DFT results

r²SCAN predicts that ThBaAt6 (R-3) (temperature: 200) has a largest eigenvalue of κ_lat (r2SCAN, phonon BTE, T = 200 K) of 0.23 W/(m·K), a lattice contribution to the thermal conductivity at 200 K (directional average, single isotope per element, r2SCAN + BTE) of 0.22 W/(m·K), a Γ_4ph/Γ_total of heat-carrying phonons at 200 K (r2SCAN, BTE) of 25 %, a cutoff MFP giving half of the total lattice thermal conductivity at 200 K by the BTE with the r2SCAN meta-GGA of 3.2 nm, a κL along a at 200 K (BTE, r2SCAN) of 0.22 W/(m·K) and a b-axis lattice thermal conductivity at 200 K from the Boltzmann transport equation with r2SCAN of 0.22 W/(m·K).

r²SCAN predicts that Sn2TlCsTe6 (P1) (temperature: 200) has a largest eigenvalue of κ_lat (r2SCAN, phonon BTE, T = 200 K) of 0.24 W/(m·K), a lattice contribution to the thermal conductivity at 200 K (directional average, single isotope per element, r2SCAN + BTE) of 0.21 W/(m·K), a Γ_4ph/Γ_total of heat-carrying phonons at 200 K (r2SCAN, BTE) of 19 %, a cutoff MFP giving half of the total lattice thermal conductivity at 200 K by the BTE with the r2SCAN meta-GGA of 8.1 nm, a κL along a at 200 K (BTE, r2SCAN) of 0.17 W/(m·K) and a b-axis lattice thermal conductivity at 200 K from the Boltzmann transport equation with r2SCAN of 0.20 W/(m·K).